Computed values

1. C₁₃H₆F₄O₄Te (P2₁2₁2₁): HSE06+D3(BJ) mean electron mass 4.14 electron masses